DFT results

According to HSE06, LaCrCl6 (space group Fm-3m) has a formation energy from the elements of -1.9 eV/atom.
At the r2SCAN level, Ta2W4Ga5B3 (space group C2) shows a formation energy from the elements of 0.2 eV/atom.
According to PBEsol, Hf2CoCuGe2 (space group P3m1) has a formation energy from the elements of -0.7 eV/atom.
According to LDA, Ga2Se5 (space group C2/m) has a formation energy from the elements of -0.4 eV/atom.
According to LDA, Zn2STe (space group R3m) (remark: doubtful: it includes the strain energy of another functional's geometry) has a formation energy from the elements of -0.6 eV/atom.
According to r2SCAN, Ga4Al2N3AsP2 (space group R3) has a formation energy from the elements of -0.5 eV/atom.
According to PET-MAD-S 1.6 (machine-learned potential), Y3Au2Ge4 (space group C2/m) has a formation energy from the elements of -0.8 eV/atom.
According to PBEsol, Zr2CrWTa4C8 (space group P-1) (remark: doubtful: it relaxed to a cell whose proportions differ from the given one's by over 8%) has a formation energy from the elements of -0.5 eV/atom.
According to PBEsol, Ta5CN4 (space group P-6m2) has a formation energy from the elements of -1.1 eV/atom.
According to r2SCAN, Ag2AlGaSe4 (space group Pc) has a formation energy from the elements of -0.6 eV/atom.
In experiments on LaSi (Pnma), the formation enthalpy is -130 kJ/mol (298 K). According to r²SCAN+D3(BJ), LaSi (space group Cmcm) has a formation energy from the elements of -0.8 eV/atom.
According to PET-OMAD-S (machine-learned potential), Au3SnBiSb (space group Cmcm) has a formation energy from the elements of 0.0 eV/atom.
At the BLYP level, La3ZnIn2 (space group P4/mmm) (remark: doubtful: it includes the strain energy of another functional's geometry) shows a formation energy from the elements of -0.4 eV/atom.
According to PBEsol, BiAlTe3 (space group P21/m) has a formation energy from the elements of -0.2 eV/atom.
At the r²SCAN+rVV10+SOC level, Cs2TaF2Br4 (space group C2/m) shows a formation energy from the elements of -2.3 eV/atom.
Experiment gives HfB (phase not stated) a formation enthalpy of -47 kcal/mol, or -1.02 eV/atom (298 K). At the r2SCAN level, HfB (space group Cmcm) shows a formation energy from the elements of -0.8 eV/atom.